When an Y₂C₃Te(112̄) slab (C2/m) is calculated with r2SCAN+rVV10, the ionization energy is 4.54 eV. When the (010) surface of HfTaFeCoAs2 (Pmn21) (no spin) is calculated with r²SCAN, the ionization energy is 3.95 eV. When a MgSi₂C₂(0001) slab (R3̄m) is calculated with r²SCAN, the ionization energy is 3.34 eV. We ran r²SCAN on the (311) surface of Sr2HfSiO6 (Fm-3m) and found that its ionization energy is 5.44 eV. When a Mg₂CdS₃(010) slab (Fdd2) is calculated with r²SCAN, the ionization energy is 6.61 eV. We ran r²SCAN on a Ba₂BiVO₆(130) slab (Cmc2₁) and found that its ionization energy is 4.57 eV. When the (001) surface of VP2O7 (P-1) is calculated with r²SCAN, the ionization energy is 7.97 eV. When a monoclinic barium carbonate(001) slab is calculated with r2SCAN+rVV10, the ionization energy is 5.39 eV. We ran r²SCAN on a Sc₄Hf₃O₁₂(111) slab (P1̄) and found that its ionization energy is 6.76 eV. We ran r2SCAN+rVV10 on a NaLiTlMgSbSe₄(213̄0) slab (P6₃mc) and found that its ionization energy is 4.79 eV. We ran r2SCAN+rVV10 on the (010) surface of LiAl2SbTe2 (Cmc21) and found that its ionization energy is 5.05 eV. When the (100) face of lanthanum dysprosium oxide (LaDyO₃) (Pnma) is calculated with r²SCAN (remark: 4f levels left out), the ionization energy is 5.39 eV. We ran r²SCAN on a Be₂GaGeSiN₅(101) slab (C222₁) and found that its ionization energy is 5.97 eV. When the (01-12) surface of AuScS2 (R-3m) is calculated with r²SCAN, the ionization energy is 5.95 eV. We ran r2SCAN+rVV10 on a Sb(SeO₃)F₃(0001) slab (P3̄) and found that its ionization energy is 10.19 eV. When a Zr₃SnO₇(001) slab (Pmmn) is calculated with r²SCAN, the ionization energy is 5.82 eV. We ran r²SCAN on a Ca₃Nb₄O₁₂F₂(711̄) slab (C2/c) and found that its ionization energy is 7.02 eV. We ran r2SCAN+rVV10 on the (001) face of indium(I) chloride (InCl) (I4̄2m) and found that its ionization energy is 5.17 eV. We ran r2SCAN+rVV10 on the (120) surface of CdZnTe2 (Pna21) and found that its ionization energy is 5.47 eV. We ran r²SCAN on a CoAlO₃(011̄2) slab (R3̄) (spin-restricted) and found that its ionization energy is 5.74 eV. When a Mg₂Al₄B₂O₁₁(001) slab (C2/c) is calculated with r²SCAN, the ionization energy is 5.47 eV. When a B₁₃C₃N₁₂(0001) slab (P3̄m1) is calculated with r²SCAN, the ionization energy is 5.29 eV. When a Ba₄Sm₂Cu₅SbO₁₄(100) slab (P4/mbm) is calculated with r²SCAN (remark: 4f levels left out), the ionization energy is 4.99 eV. We ran r²SCAN on a NaBaHfSbO₆(110) slab (F4̄3m) and found that its ionization energy is 5.99 eV.